DFT results

Compound; Symmetry; Method; ΔEf [eV/atom]; observed
rutile VO2; P4_2/mnm; r2SCAN+U; -2.46; formation enthalpy -713 kJ/mol (tetragonal)
WCoN2; P6_3/mmc; r2SCAN; -0.35; -
CaK2Te2; Ibam; r2SCAN+rVV10; -1.41; -
Sn4Rh3Fe4Ti4; P-43m; r2SCAN; -0.43; -